Calculated properties

## BaTiN2 in P4/nmm
r²SCAN+rVV10 results
D_calc: 5.61 g/cm3
energy relative to the most stable decomposition products: -125 meV/atom
cohesive energy (E_coh): 5.78 eV atom⁻¹

## BaPt4Ge12 in Im-3
DFT-r2SCAN results
D_calc: 8.97 g/cm3
energy relative to the most stable decomposition products: 11 meV/atom
cohesive energy (E_coh): 4.56 eV atom⁻¹
DOS at the Fermi level: 0.51 per eV per atom

## hexagonal NaZn4Sb3 in P63/mmc, no. 194
DFT-r2SCAN results
D_calc: 5.41 g/cm3
energy relative to the most stable decomposition products: 37 meV/atom
cohesive energy (E_coh): 1.99 eV atom⁻¹
DOS at the Fermi level: 0.12 per eV per atom

## hexagonal CaAu2 in P6/mmm, no. 191
r²SCAN+rVV10 results
D_calc: 10.91 g/cm3
energy relative to the most stable decomposition products: 20 meV/atom
cohesive energy (E_coh): 3.98 eV atom⁻¹
DOS at the Fermi level: 0.31 per eV per atom